DFT results

When VRuO4 (space group Cmmm) is calculated with HSE06, the arithmetic mean of the Voigt and Reuss shear moduli is 119.1 GPa, the Hill Young's modulus E_H is 312.9 GPa, the VRH Poisson's ratio is 0.314, the longitudinal acoustic velocity (polycrystalline average) is 8.497 km s⁻¹, the polycrystalline shear wave velocity is 4.424 km s⁻¹ and the Debye temperature (elastic) is 688.1 K.
We ran Stillinger-Weber (force field) on Hg2Cd3SSe4 (space group Imm2, orthorhombic) and found that its arithmetic mean of the Voigt and Reuss shear moduli is 27.16 GPa, its Hill Young's modulus E_H is 69.83 GPa, its VRH Poisson's ratio is 0.285, its longitudinal acoustic velocity (polycrystalline average) is 3.698 km s⁻¹, its polycrystalline shear wave velocity is 2.026 km s⁻¹ and its Debye temperature (elastic) is 223.5 K.
We ran PBEsol on ordered SnS0.6Se0.4 (space group C2/m, monoclinic) and found that its arithmetic mean of the Voigt and Reuss shear moduli is 32.23 GPa, its Hill Young's modulus E_H is 81.72 GPa, its VRH Poisson's ratio is 0.268, its longitudinal acoustic velocity (polycrystalline average) is 4.221 km s⁻¹, its polycrystalline shear wave velocity is 2.377 km s⁻¹ and its Debye temperature (elastic) is 270.5 K.
We ran PET-OMat-S (machine-learned potential) on Cd2HgMgSSe3 (space group Pm, monoclinic) and found that its arithmetic mean of the Voigt and Reuss shear moduli is 15.62 GPa, its Hill Young's modulus E_H is 42.07 GPa, its Γ-point frequency of the computational cell's topmost phonon branch is 297.7 1/cm, its mixing enthalpy with respect to Pm Cd3MgSSe3 and Pm Hg3MgSSe3 is 2.998 meV atom⁻¹, its VRH Poisson's ratio is 0.347 and its longitudinal acoustic velocity (polycrystalline average) is 3.555 km s⁻¹.